Calculated properties

| compound | system | theory | remark | result |
|---|---|---|---|---|
| perovskite SrTiO3 with 1 Zn_Ti and 2 Nb_Ti substitutions in 8 formula units | lowest-energy config. found, stress σ = 0, s.g. P1 | DD-PBE0 on r²SCAN+rVV10 geometries | not checked against measurements; functionals give different space groups | calculated VBM–CBM gap 3.0 eV |
| hydroxylated (111) surface of bixbyite-type In2O3 with a bridging OH coverage of 3.4 nm⁻² | N atom (in C6H18HfN3; bonded to 2 C and Hf; accepting an H bond from O; one of 3 alike) of the adsorbed product of the step O-H* + Hf(NMe2)4 → O-Hf(NMe2)3* + HNMe2, θ = 0.56 nm⁻² | r²SCAN ΔSCF on r²SCAN+rVV10 geometries | its lab check passed, but had no case like this; the product may have lower forms | N 1s XPS binding energy referred to the vacuum level of the surface before adsorption and calibrated to a single measured peak 401.81 eV |
| fluorinated anatase TiO2(101), with 10.3 F per nm² | reaction Ti* + 4 F* + 4 CH4(g) → Ti vacancy + Ti(CH3)4(g) + 4 HF(g) at a top Ti atom (originally bonded to 4 O and 2 F), 1.16 nm² cell | r²SCAN+rVV10 | this method missed its lab check on which materials etch | ΔE_overall per atom removed 13.01 eV |
| CH2CCH* dissociation to CH2CC* + H* on the IrAl(110) surface exposing both Al and Ir | - | optB88-vdW//rev-vdW-DF2 | the same calculation in rev-vdW-DF2 missed its lab check; a much lower path may exist | reaction barrier measured from the adsorbed reactant 1.40 eV |